Computed values

1. beta-Ga₂O₃ (No. 12), S–S defect pair (S_O–S_O), charge +1, spin 1/2, on the O site with 3 Ga at a mean 1.91 Å and the O site with 3 Ga at a mean 1.91 Å, about Ci symmetry, nucleus: S with 3 Ga at 2.22 to 2.36 Å and 1 S at 2.44 Å, part of the defect and with the most spin, mean of 2 alike: HSE06 (remark: this charge is never the stable one; the isotropic part lacks core polarization) isotropic hyperfine parameter a for ³³S 116 MHz, dipolar part T of the ³³S hyperfine tensor (A∥ = A_iso + 2T) 37.7 MHz
2. 4H-SiC (No. 186), S–Be defect pair (S_C–Be_Si), 4H polytype, charge +1, spin 1/2, on the hexagonal site of Si and the quasi-cubic site of C, about C1 symmetry, nucleus: S with 1 Be at 2.09 Å and 3 Si at 2.17 to 2.19 Å, part of the defect, 3.08 Å from the atom with the most spin: DD-PBE0 on HSE06 geometries (remark: the isotropic part lacks core polarization) isotropic hyperfine parameter a for ³³S 3.14 MHz, dipolar part T of the ³³S hyperfine tensor (A∥ = A_iso + 2T) 3.02 MHz
3. wurtzite AlN (No. 186), S–B defect pair (S_N–B_Al), charge 0, spin 1/2, about Cs symmetry, nucleus: S with 3 Al at 2.18 to 2.21 Å, part of the defect, 2.52 Å from the atom with the most spin: PBEsol on HSE06 geometries (remark: this charge is never the stable one; the isotropic part lacks core polarization) isotropic hyperfine parameter a for ³³S -0.54 MHz, dipolar part T of the ³³S hyperfine tensor (A∥ = A_iso + 2T) 0.34 MHz
4. monoclinic HfO₂, S–S defect pair (S_O–S_O), charge +1, spin 1/2, on the O site with 3 Hf at a mean 2.08 Å and the O site with 3 Hf at a mean 2.08 Å, about C1 symmetry, nucleus: S with 4 Hf at 2.40 to 3.08 Å and 1 S at 2.54 Å, part of the defect, 2.54 Å from the atom with the most spin: r2SCAN on HSE06 geometries (remark: this charge is never the stable one; the isotropic part lacks core polarization) isotropic hyperfine parameter a for ³³S 95.8 MHz, dipolar part T of the ³³S hyperfine tensor (A∥ = A_iso + 2T) 27.3 MHz
5. ZB GaAs, vacancy–S defect pair (V_Ga–S_As), charge -1, spin 1/2, about Cs symmetry, nucleus: S with 3 Ga at 2.37 Å, part of the defect, 3.93 Å from the atom with the most spin: DD-PBE0 on HSE06 geometries (remark: the isotropic part lacks core polarization) isotropic hyperfine parameter a for ³³S -0.31 MHz, dipolar part T of the ³³S hyperfine tensor (A∥ = A_iso + 2T) 0.39 MHz
6. diamond cubic Si (No. 227), S–Ga defect pair (S_Si–Ga_Si), charge 0, spin 1/2, about C3v symmetry, nucleus: S with 3 Si at 2.39 to 2.40 Å and 1 Ga at 2.59 Å, part of the defect, 2.39 Å from the atom with the most spin: PBEsol on HSE06 geometries (remark: probably depends on the cell's size; the isotropic part lacks core polarization) isotropic hyperfine parameter a for ³³S 188 MHz, dipolar part T of the ³³S hyperfine tensor (A∥ = A_iso + 2T) 1.35 MHz
7. m-ZrO₂, S on the O site (S_O), charge +1, spin 1/2, on the O site with 3 Zr at a mean 2.09 Å, about C1 symmetry, nucleus: S with 2 O at 2.34 to 2.60 Å and 4 Zr at 2.45 to 2.94 Å, part of the defect and with the most spin: DD-PBE0 on HSE06 geometries (remark: this charge is never the stable one; the isotropic part lacks core polarization) isotropic hyperfine parameter a for ³³S 24.8 MHz, dipolar part T of the ³³S hyperfine tensor (A∥ = A_iso + 2T) 58.0 MHz